{"formula": "AlCrO2Zr6", "sg": "Amm2", "case": "pressure: 4 GPa", "xc": "HSE06", "density of states within about 0.2 eV of the Fermi energy [states/eV per atom]": 0.504}
{"formula": "Ni3Pd", "sg": "Imm2", "xc": "LDA", "density of states within about 0.2 eV of the Fermi energy [states/eV per atom]": 1.951, "average electron speed at the Fermi level [10⁵ m/s]": 1.927, "spin polarisation in the vicinity of the Fermi level [%]": -81.64, "largest atomic spin magnetic moment [μB]": 0.707}
{"formula": "AgCu4Pt3", "sg": "Pmm2", "xc": "r2SCAN+D3(BJ)-ATM", "density of states within about 0.2 eV of the Fermi energy [states/eV per atom]": 0.447}
{"formula": "Cu2La3Zn4", "sg": "C2/m", "case": "under +3.6% shear between [100] and [010]", "xc": "r2SCAN+D3(BJ)-ATM", "density of states within about 0.2 eV of the Fermi energy [states/eV per atom]": 0.761, "E(ε) − E(0) [meV/atom]": 1.787, "shearing stress (τ) [GPa]": 0.736}
{"formula": "V3W5", "sg": "Im-3m", "case": "-1.2% uniaxial strain parallel to [111]", "xc": "r2SCAN", "density of states within about 0.2 eV of the Fermi energy [states/eV per atom]": 0.557, "σ (uniaxial, tension positive) [GPa]": -3.665}
{"formula": "Rh5Ti", "sg": "Cmmm", "xc": "PBEsol", "density of states within about 0.2 eV of the Fermi energy [states/eV per atom]": 1.058}
{"formula": "HfMo2Se2Te4", "sg": "P3m1", "case": "at the lattice parameters of TiMo2Se2Te4", "xc": "SCAN", "density of states within about 0.2 eV of the Fermi energy [states/eV per atom]": 0.234}
{"formula": "Ni7Sn", "sg": "Fm-3m", "xc": "r2SCAN", "density of states within about 0.2 eV of the Fermi energy [states/eV per atom]": 0.965, "spin polarisation in the vicinity of the Fermi level [%]": -66.15, "largest atomic spin magnetic moment [μB]": 0.851}